First-principles data

Crystal & Space group & Case & Method & Result \\
\hline
ScSn2TaO6 & R3 & - & HSE06+D3 & atomic volume 15.8 Å³/atom \\
cubic ZnO₂ & - & - & DFT-r2SCAN & electronic part of the relative permittivity (εel) 3.79; lowest zone-center optical phonon frequency 132 1/cm; highest zone-centre vibrational frequency including the LO shift 882 1/cm \\
CeY2O4Cl2 & I4/mmm & temperature: 300 & Boltzmann equation in PBEsol & average lattice thermal conductivity at room temperature from the Boltzmann transport equation (PBEsol) 5.37 W m-1 K-1 \\
IrRh & #123 & - & time-dependent LDA & main EELS peak energy (TDDFT) 33.1 eV \\
LiNiP & P4/nmm & - & DFT-r2SCAN & r2SCAN plasma frequency 5.25 eV; electrical resistivity of a square nanowire 8 nm wide at room temperature (r2SCAN) 33.8 μΩ-cm; r2SCAN electron-phonon resistivity at 77 K in the Ziman approximation 4.89 μΩ-cm; temperature coefficient of the phonon-limited resistivity at room temperature in r2SCAN 0.37 % per K; Drude momentum relaxation time at room temperature calculated with r²SCAN 5.4 fs; ρ_max/ρ_min over crystal directions 2.25 \\
ZnFe₄B₄ & #115 & - & PBEsol, quasi-harmonic to first order & mean linear CTE (300–1000 K, PBEsol) 10.3 ppm/K; average linear thermal expansion coefficient at room temperature (PBEsol) 8.8 ppm/K; mode-averaged Grüneisen parameter at room temperature calculated with the PBEsol functional 1.51; (∂P/∂T)_V at room temperature from PBEsol 5.57 MPa/K \\
CaLaO(BO3) & R3 & - & DFT-r2SCAN & net spin moment 0.00 μ_B/atom \\
CuTlCsI₃ & #63 & no spin & r2SCAN+rVV10 & theoretical density 5.40 g/cc; E_coh per atom 2.80 eV per atom \\